Simulation summary

Crystal; Space group; Case; lab value; Method; Remark; Result
Au₅Cu; -; thin (100)-oriented layer, around 10 angstroms thick, outermost gold swapped out for lithium; -; DFT-r2SCAN; -; WF 2.79 eV
tungsten diarsenide (WAs₂); Cmc2₁; (010) surface plane, slab thickness = 17.6 Å; -; rev-vdW-DF2; doubtful: it includes the strain energy of another functional's geometry; γ_surf 1.27 J/m²
Fe2Pd8Sb; C2/m; (100) surface, 13.3 Å film; -; HSE03; -; magnetic moment per atom 0.76 Bohr magnetons per atom
La₂Al₂Ge; Cmcm; (100) surface plane, slab thickness = 6.1 Å; -; DFT-HSE06; doubtful: it includes the strain energy of another functional's geometry; γ_surf 1.07 J/m²
L12 TiCo₃; -; Mn atom occupying a Ti lattice site, site fraction 1/8; -; DFT-PBEsol; -; "DOS within ~0.4 eV of EF 1.310 states/eV per atom; cell spin magnetic moment 0.000 Bohr magnetons; largest on-site spin moment 0.000 Bohr magnetons"
MgPb₄S₄Se; C2/m; -; -; MACE-MPA-0 (machine-learned potential); -; minimum optical phonon frequency ω_min at the Γ point (imaginary modes negative) 35.36 cm-1
V₂Al₃; P4₁32; (001) surface plane, slab thickness = 10.0 Å; -; DFT (LDA); doubtful: it includes the strain energy of another functional's geometry; γ_surf 1.98 J/m²
Ti₃AuAl₂; Cmmm; -; -; EAM (force field); -; V/N 17.6 Å^3/atom
Ga₅P₃As₂; Imm2; (100) surface plane, slab thickness = 5.9 Å; GaP0.6As0.4 (alloy, F-43m): smallest direct gap = 2.16 eV (polycrystal, 1e+17 carriers per cm³, 300 K, electroreflectance); DFT-PBEsol; -; calculated minimum direct energy gap 0.525 eV
discandium carbide (Sc₂C); P3̄m1; Re atom occupying a Sc lattice site, site fraction 1/18; -; DFT-HSE06; -; substitutional energy 1.45 eV
Li2AgMnCl6; P1; neutral Li vacancy (site 2 of 2), 30-atom cell; -; DFT-r2SCAN; -; "mean outward displacement of first-shell atoms from the defect site 0.082 Å; largest displacement of a host atom 0.287 Å"
YAlCO; R-3m; -; -; DFT-PBEsol; -; CBM effective mass 0.37 mₑ
BaSr₃Bi₂S; I4mm; -; -; DFT-PBEsol; -; CBM effective mass 0.07 mₑ
VPdAu; I4mm; (110) surface, 9.7 Å film; -; DFT-r2SCAN; -; WF 4.66 eV
BaMg2Ag4Zn; R-3m; (11-20) surface, 4.6 Å film; -; DFT-r2SCAN; -; γ_surf 0.70 J/m²
Na₄SnSe₄; P4̄2₁c; (001) surface plane, slab thickness = 10.9 Å; -; PBEsol+D3(BJ); -; calculated minimum direct energy gap 1.675 eV